DFT results

Compound & Symmetry & Case & Functional & Remark & Result \\
\hline
In-Zn-O in the amorphous phase (In:Zn at. ratio 1:2) & - & O atom (bonded to 3 In and 1 Zn; 2.71 Å from the defect) at an O vacancy (charge 0; the missing O was bonded to 4 In; nearest metals In at 1.7 Å, In at 1.8 Å, In at 2.5 Å, Zn at 2.9 Å and In at 2.9 Å) & LAK on r²SCAN geometries & such values missed their lab check; a learned potential made the glass; includes a lasting rearrangement of the glass & quadrupole coupling C_Q of ¹⁷O 2.61 MHz \\
amorphous Si$_{3}$N$_{4}$ (4.3 NH$_{2}$ and 4.3 NH per nm²) relative to amorphous SiO$_{2}$ (4.1 OH per nm²) & - & initial uptake of tricarbonyl(trimethylenemethane)ruthenium after the inhibitor acetic acid (100 Pa; a layer with a one-molecule gap in each cell wherever it stays), at 10 Pa precursor & transition-state theory on ωB97M-V//r²SCAN+rVV10 (no better than guessing on published processes) & r2SCAN+rVV10 missed its lab check on sticking probabilities; first steps on ideal surfaces, not a film's selectivity; one patch of a glass that a learned potential made; the limits are for a further step that takes 1 s or no time; the reference surface relaxed to a lower form; the slab has a lower form; this approach missed its lab check on selectivity; uptake on Si3N4 may be too low & lower limit of log10 of the uptake rate on Si3N4 over that on SiO2 (250 °C) -0.6; upper limit of log10 of the uptake rate on Si3N4 over that on SiO2 (250 °C) 1.7 \\
beta-trisilicon tetranitride & - & Ta dopant on a Si site, +1 charge state, 1 × 10²⁰ defects per cm³, excluding scattering by free carriers, isotropic average & HSE06 (partly with r²SCAN force constants) + T-matrix and Boltzmann transport & the same calculation in r2SCAN missed its lab check on dopants that give free carriers; the defect's scattering is probably a little low; this method makes the pure crystal's conductivity far too high & lattice thermal conductivity at 300 K (with only the defect's force-constant change) 115 W/(m K) \\
cadmium(II) telluride & #216 & under [100] uniaxial tensile stress & DFT (r2SCAN) & - & transverse strain (perpendicular to the load and to [010], at 30% tensile strain) -8.7 % \\
gas-phase dissociative electron attachment e⁻ + NEtMe2 → CH3N(CH2)CH2CH3⁻ + H & - & parent molecule: ethyldimethylamine & ωB97M-V//ωB97X-D3(BJ) & not checked against measurements & thermochemical threshold energy at 0 K 4.20 eV \\
one added water molecule (whole or as two hydroxyls) in amorphous In-Zn oxide (In:Zn = 5:1) & - & at a site beside a void where it rests at charge 0 as two hydroxyls, with O bonded to In at 2.14 Å, In at 2.16 Å, and O bonded to In at 2.29 Å, In at 2.29 Å, In at 2.34 Å, Fermi level at the conduction band minimum, against water vapour & DFT (r2SCAN) & a learned potential made the glass; not checked against measurements, and a related check on crystals missed; without dispersion; one site in one model; includes a lasting rearrangement of the glass & formation energy (charge 0) -1.19 eV \\
surface step SiFCH3(ads) → SiCH3(ads) + F(ads) on CsCl-structured RuSi(110) with mixed Ru/Si termination & - & - & harmonic transition-state theory on optB88-vdW//rev-vdW-DF2 & the same calculation in rev-vdW-DF2 missed its lab check on barriers; no saddle, and the path may rise further & log10 of the forward rate constant in s⁻¹ (200 °C) 6.4; log10 of the forward rate constant in s⁻¹ (300 °C) 7.5; log10 of the forward rate constant in s⁻¹ (400 °C) 8.3; log10 of the backward rate constant in s⁻¹ (300 °C, per site at unit coverages) 12.4 \\
melt-quenched amorphous InGaZnO$_{4}$ (quench rate 3 K/ps) & - & Zn atom (bonded to 4 O; to 5 O without the defect; 2.67 Å from the defect) at an O vacancy (charge 0; the missing O was bonded to 1 In, 1 Ga and 2 Zn; nearest metals In at 1.5 Å, Ga at 1.8 Å, Zn at 2.2 Å, Zn at 2.7 Å and Ga at 3.5 Å) & HSE06 on r²SCAN geometries & such values missed their lab check; a learned potential made the glass; includes a lasting rearrangement of the glass & quadrupole coupling C_Q of ⁶⁷Zn 32.8 MHz \\
2H-moly disulfide & - & H interstitial defect next to a F dopant on a S site, 2H polytype, at the measured lattice, charge 0, Cs symmetry, local vibrational mode: the 3rd highest of 3, a bend or wag of H across its bonds to Mo and F & hybrid DFT (HSE06) & - & harmonic wavenumber 693 cm-1 \\
non-crystalline In–Ga–Zn oxide with [In]:[Ga]:[Zn] = 1:3:2 & - & hydroxyl's O at interstitial H (charge +1) & LAK with a full core hole on r²SCAN geometries & such values missed their lab check; a learned potential made the glass & onset of the O K-edge absorption (where the cross-section reaches 0.25 Mb, with 1 eV broadening, calibrated to ZnO's measured peak, mean over 16 sites) 533.59 eV; onset of the O K-edge absorption (where the cross-section reaches 0.25 Mb, with 1 eV broadening, calibrated to ZnO's measured peak, lowest of 16 sites) 533.10 eV; onset of the O K-edge absorption (where the cross-section reaches 0.25 Mb, with 1 eV broadening, calibrated to ZnO's measured peak, highest of 16 sites) 534.34 eV; scatter (1σ) of the onset of the O K-edge absorption (over 16 sites) 0.42 eV; centroid of the O K-edge absorption (over 528 to 548 eV, with 1 eV broadening, calibrated to ZnO's measured peak, mean over 16 sites) 539.42 eV; centroid of the O K-edge absorption (over 528 to 548 eV, with 1 eV broadening, calibrated to ZnO's measured peak, lowest of 16 sites) 539.04 eV \\
unsupported 8-cation-layer HfO$_{2}$ (100) slab cleaved from the tetragonal P42/nmc phase & - & 3.6 × 3.6 × 5.2 Å cell setting, surface peroxide formed by adding 1 O per face per 37 Å² cell & r²SCAN+rVV10 & not checked against measurements & energy of the crystal that it was cut from relative to the bulk monoclinic (P21/c) phase 127.8 meV per cation \\
Ga,F-codoped polar orthorhombic ZrO$_{2}$ (Pca2₁) with Ga on 6.25% of cation sites and F on 3.12% of anion sites & - & all stresses relaxed to zero, one SQS model Zr$_{30}$Ga$_{2}$O$_{62}$F$_{2}$, homogeneous (not domain-wall) switching with polar and spacer layers swapped & r²SCAN+rVV10 & - & volume per cation site (at the transition state) 34.03 Å³; calculated band gap (at the transition state) 4.54 eV \\